The (10-12) facet of Sc3SeS2 in P6_3/mmc was studied in DFT-PBEsol, where its γ_surf equals 1.0 J/m^2.
Within DFT (r2SCAN), the (1 5 1) facet of Y-Cu-Sn compound Y2CuSn6 in Cmmm is found to have a γ_surf of 0.8 J/m^2.
The (21-31) surface of Zr2NiAl3 in R-3m was studied in DFT (r2SCAN), where its γ_surf equals 2.0 J/m^2.
The (1 1 0) facet of Na-Cd compound Na8Cd in I4/mmm was studied in r2SCAN+rVV10, where its γ_surf equals 0.3 J/m^2.
Within DFT (r2SCAN), the (0 0 1) facet of AgCuHgSiS4 in I-4 (remark: may be polar) is found to have a γ_surf of 1.1 J/m^2.
The (1 1 1) facet of B2 CoAl was studied in DFT (r2SCAN), where its γ_surf equals 2.6 J/m^2.
Within DFT (r2SCAN), the (1 0 1) facet of C5N4 in I-4 is found to have a γ_surf of 1.7 J/m^2.
Within r2SCAN+rVV10, the (1 0 2) facet of chalcopyrite CdSiSb2 is found to have a γ_surf of 0.6 J/m^2.